Calculated properties

Compound & Space group & Functional & Static dielectric constant used in AMSET & Effective polar optical phonon energy ħω_po [meV] \\
\hline
AgMg$_{2}$GaS$_{4}$ & I$\bar{4}$2m, #121 & phonons at Γ and the response to a field (r2SCAN) & 7.3 & 45 \\
Y$_{2}$BeO$_{4}$ & Pnma, #62 & phonons at Γ and the response to a field (r2SCAN) & 13.0 & 65 \\
Ag2ZnSiSe3S & Cm & phonons at Γ and the response to a field (r2SCAN) & 9.7 & 26 \\
RbCu$_{3}$Se$_{2}$ & P$\bar{3}$m1, #164 & phonons at Γ and the response to a field (r2SCAN) & 7.0 & 13 \\